Calculated properties

| Compound | Space group | System | Functional | Remark | Result |
|---|---|---|---|---|---|
| CsRbC2 | Pnma | neutral C vacancy, 32-atom cell | r2SCAN | - | net spin moment of the cell 2 μB |
| BaCuP2O7 | No. 2 | neutral missing O atom (VO) (site 6 of 7), 44-site supercell | r2SCAN | doubtful: two programs disagree under PBEsol | net spin moment of the cell 4 μB |
| In7AlP7As | Pm | neutral In vacancy (site 4 of 7), 32-atom cell | PBEsol+SOC | doubtful: the moment doesn't fit the electron count, so bands are partly filled on this k-mesh | net spin moment of the cell 1.391 μB; largest spin moment on one atom 0.195 μB; largest orbital moment on one atom, in size 0.002 μB |
| ordered Hf0.2Zr0.8Se2 | No. 12 | neutral missing Se atom (VSe) (site 3 of 5), 30-site supercell | r²SCAN+D3(BJ)-ATM | doubtful: the moment doesn't fit the electron count, so bands are partly filled on this k-mesh | net spin moment of the cell 1.028 μB; largest spin moment on one atom 0.280 μB |
| SrHfV2O8 | No. 164 | neutral missing O atom (Va_O) (1-fold site), 36-site supercell | PBEsol | - | net spin moment of the cell 2 μB; largest spin moment on one atom 1.147 μB |
| YScO2 | No. 166 | neutral native O interstitial (O_i), 28-site supercell | r2SCAN | - | net spin moment of the cell 0.074 μB; largest spin moment on one atom 0.021 μB |
| ordered W0.75Mo0.25S1.5Se0.5 | No. 187 | neutral missing W atom (VW) (next to 3 S and 3 Se), 36-site supercell | HSE06 | doubtful | net spin moment of the cell 0.500 μB; largest spin moment on one atom 0.133 μB |
| ScZn3InO6 | No. 160 | In-site Cd (CdIn), sublattice concentration 1/4 | r2SCAN | - | net spin moment of the cell 0.999 μB; largest spin moment on one atom 0.137 μB |